| Crystal | Space group | experiment | Method | Remark | Calculated band gap [eV] |
|---|---|---|---|---|---|
| niobium dioxide (NbO2) | P2_1/c | NbO2 (I41/a): band gap = 0.88 eV | HSE06 | - | 1.18 |
| Al3Cu4Mg8Se16Tl | P-4m2 | - | an optimally tuned hybrid with spin-orbit coupling | - | 2.28 |
| LiAlB8 | Pmn21 | - | HSE06 | - | 0.00 |
| scandium(III) selenide (Sc2Se3) | R-3m | Sc2Se3 (Fddd): band gap = 2.13 eV | G0W0 with spin-orbit coupling | - | 2.36 |
| Ag3KO24Ru2S6 | P-1 | - | r2SCAN | - | 0.62 |
| BeGa2P2Se | Pmn2_1 | - | HSE06 | - | 2.35 |
| NbO(AsO4) | P4/n | - | G0W0 with spin-orbit coupling | - | 5.48 |
| F10K12SiTe3 | Im-3m | - | HSE06 | - | 3.46 |
| F48Hf7Mg8Pb | Fm-3m | - | HSE06 | - | 6.28 |
| O3RhTl | Pnma | - | HSE06 | - | 0.66 |
| InMg14Mn | P-6m2 | - | r2SCAN | - | 0.00 |
| ZnSn(BO3)2 | R-3 | - | DD-r²SCANH with spin-orbit coupling | - | 6.81 |
| N8Pb2S3Sc12 | P-6m2 | - | r2SCAN | - | 0.00 |
| BCu14Hg6In13MgS35 | P1 | - | r²SCANh | - | 0.83 |
| δ′-strontium metasilicate | - | - | DD-RSH-CAM with spin-orbit coupling | - | 8.76 |
| monoclinic BiO3Sr | - | - | G0W0 with spin-orbit coupling | - | 1.21 |
| In4S6Se2Ti | R3m | - | HSE06 | - | 1.77 |
| MnNa7O48Pr16Ru7Si | P-1 | - | r²SCAN+U | 4f levels left out | 1.15 |
| AgK2NbS4 | Fddd | - | HSE06 | - | 2.51 |
| La2HfZrTa2O12 | Pc | - | evGW0 | - | 6.60 |
| calcium orthotellurate (Ca3TeO6) | P-31c | - | HSE06 | - | 5.05 |
| Gd3InS6 | Pnnm | - | HSE06 | - | 1.83 |
| Ca6C9H9Br10Cl2 | P-3 | - | HSE06 | - | 3.21 |
| GaScSe5Sr2 | Cmc2_1 | - | HSE06 | - | 2.24 |